First-principles data

formula; space group; system; functional; remark; result
Fe2CoPtNi8; Amm2; uniaxial strain ∥ [001]: -3.6%; PET-OMat-S (machine-learned potential); -; cell volume per atom 11.2 Å^3/atom
AgFeC2O6; R-3; -2% uniaxial strain along [0001]; PBE; not the ground state; "a-axis lattice constant 4.862 Å; unit-cell edge length c 16.33 Å; density 4.227 g/cm^3; mean nearest-neighbour distance 1.489 Å; smallest first-neighbour distance of iron 2.048 Å; longest Fe bond length in the first coordination shell 2.048 Å"
AgGaSn; I4mm; -; LDA; -; calculated bandgap energy 0.00 eV
Ba2HfTaO6; P4/mmm; uniaxial strain ∥ [001]: -3.6%; r2SCAN; doubtful: the k-mesh, or the interpolation on it, may be too coarse; electronic DOS in a window of about ±0.2 eV centered on the Fermi energy 0.197 states/eV per atom
PbGe3S4; Pm; -; PBEsol; doubtful: it includes the strain energy of another functional's geometry; E_form -0.35 eV atom⁻¹
Co2NiSi6; Immm; uniaxial strain ∥ [001]: +1.5%; GFN1-xTB (tight binding); -; cell volume per atom 14.0 Å^3/atom
HgPbAsBi; R3m; -; LDA; -; "electronic DOS in a window of about ±0.2 eV centered on the Fermi energy 0.495 states/eV per atom; Fermi-surface average of v_F 4.174 10⁵ m/s"
Pb2Ge3Si7; Cm; -; PBEsol; -; cell volume per atom 23.1 Å^3/atom
Sn2HfRuO6; Fm-3m; in the Pb2HfRuO6 lattice; PBEsol; -; "mean nearest-neighbour distance 2.141 Å; average distance from the Sn site to its 12 nearest neighbors 2.841 Å"
AgAs2; Pnnm; -; r2SCAN; doubtful: it includes the strain energy of another functional's geometry; E_form 0.16 eV atom⁻¹
Al4TaC4; P-3m1; -; PBE; -; calculated bandgap energy 0.00 eV
TiGeO4; Pnc2; in the SnGeO4 lattice; vdW-DF-cx; doubtful; hole conductivity effective mass (directional harmonic mean) 1.938 m0